TlInBr₂ (Pmma) by a fit to the RPA's screening (on r2SCAN's bands) -> screening parameter 1.13 Å⁻¹
InSbS₂ (Pc) by a fit to the RPA's screening (on r2SCAN's bands) -> screening parameter 1.16 Å⁻¹
BaAlSiH (P3m1) by a fit to the RPA's screening (on r2SCAN's bands) -> screening parameter 1.18 Å⁻¹
Hg₃SbS₄Cl (R3) by a fit to the RPA's screening (on r2SCAN's bands) -> screening parameter 1.23 Å⁻¹